Ba2 F1 N1 [R-3m], temperature: 300 / self-consistent phonons (a learned potential corrected by PBEsol, on DFT's structure as the potential relaxed it when warm) / lowest static phonon frequency in the superlattice at 300 K (SCPH, PBEsol-corrected potential): 19 1/cm / static SCPH frequency of the lowest cell-doubling mode at 300 K with a PBEsol-corrected potential: 19 1/cm / static SCPH frequency of the lowest Γ-point optical mode at 300 K with a PBEsol-corrected potential: 58 1/cm / anharmonicity measure σ^A at 300 K (SCPH, structure relaxed with a PBEsol-corrected MLIP): 0.42 / SCPH volume V at T = 300 K using an interatomic potential corrected to PBEsol: 22.66 Å3/atom / SCPH phonon free energy at 300 K using a machine-learned potential corrected to PBEsol: -40.1 meV per atom
NaAg2BiCl6 [R-3], temperature: 300 / self-consistent phonons (a learned potential corrected by PBEsol, on DFT's structure as the potential relaxed it when warm) / lowest static phonon frequency in the superlattice at 300 K (SCPH, PBEsol-corrected potential): 12 1/cm / static SCPH frequency of the lowest cell-doubling mode at 300 K with a PBEsol-corrected potential: 13 1/cm / static SCPH frequency of the lowest Γ-point optical mode at 300 K with a PBEsol-corrected potential: 23 1/cm / anharmonicity measure σ^A at 300 K (SCPH, structure relaxed with a PBEsol-corrected MLIP): 0.48 / SCPH volume V at T = 300 K using an interatomic potential corrected to PBEsol: 27.04 Å3/atom / SCPH phonon free energy at 300 K using a machine-learned potential corrected to PBEsol: -60.2 meV per atom
Ac1 F6 Ga1 [R-3m], temperature: 300 / self-consistent phonons (a learned potential corrected by PBEsol, on DFT's structure as the potential relaxed it when warm) / lowest static phonon frequency in the superlattice at 300 K (SCPH, PBEsol-corrected potential): -31 1/cm / static SCPH frequency of the lowest cell-doubling mode at 300 K with a PBEsol-corrected potential: 58 1/cm / static SCPH frequency of the lowest Γ-point optical mode at 300 K with a PBEsol-corrected potential: -31 1/cm / anharmonicity measure σ^A at 300 K (SCPH, structure relaxed with a PBEsol-corrected MLIP): 0.30 / SCPH volume V at T = 300 K using an interatomic potential corrected to PBEsol: 12.83 Å3/atom / T_min for dynamical stability (SCPH, PBEsol-corrected MLIP): 980 K
Rh1 Zn2 [I4/mmm], temperature: 300 / self-consistent phonons (a learned potential corrected by PBEsol, on DFT's structure as the potential relaxed it when warm) / lowest static phonon frequency in the superlattice at 300 K (SCPH, PBEsol-corrected potential): 16 1/cm / static SCPH frequency of the lowest cell-doubling mode at 300 K with a PBEsol-corrected potential: 49 1/cm / static SCPH frequency of the lowest Γ-point optical mode at 300 K with a PBEsol-corrected potential: 178 1/cm / degree of anharmonicity at 300 K from SCPH with a PBEsol-corrected machine-learning potential: 0.24 / SCPH volume V at T = 300 K using an interatomic potential corrected to PBEsol: 13.46 Å3/atom / SCPH phonon free energy at 300 K using a machine-learned potential corrected to PBEsol: -26.7 meV per atom